Simulation summary

Formula  Space group  Case  Theory  Remark  Result
Zr2AuAl3  R-3m, No. 166  -  r2SCAN+SOC  -  atomic volume 18 Å³ per atom
W2Si  P-3m1, No. 164  -  r2SCAN+rVV10  -  computed E_gap 0.0 eV
Hg5Se4Te  R3m, No. 160  -  r2SCAN+SOC  -  atomic volume 30 Å³ per atom
Li2MgBr2Cl2  Cmmm  -  PET-OMat-S (machine-learned potential)  -  E_form -1.8 eV per atom
Ag4Pt2GaSi  P-6m2, No. 187  -  r²SCAN  -  E_form -0.2 eV per atom
Al2AsSb  P3m1  -  PET-MAD-S 1.6 (machine-learned potential)  -  E_form -0.4 eV per atom
wolframite-type gallium tantalate  P2/c, No. 13  -  r²SCAN  doubtful  harmonic mean of the directional hole effective masses 2.116 m_e
Mg4InGaSb2N8  Pm  -  PBEsol  doubtful: two programs disagree under PBEsol  E_form -0.4 eV per atom
BeGaAlSe4  I-4, No. 82  +0.8% biaxial strain parallel to (001)  PET-OMAD-S (machine-learned potential)  -  E_strain 0.594 meV atom⁻¹; average in-plane normal stress (+ tensile, − compressive) 0.536 GPa
Ca3Hf2ZrN6  C2/m  -  WC  doubtful: it includes the strain energy of another functional's geometry  mixing enthalpy with respect to R-3m CaHfN2 and R-3m CaZrN2 0.590 meV atom⁻¹
AgAlTe2  P-4m2  -  mBEEF  -  E_form -0.5 eV per atom
Sn4CGe3  P-4m2, No. 115  -  PET-OMat-S (machine-learned potential)  without LO-TO splitting  ω_max(Γ) 411 cm-1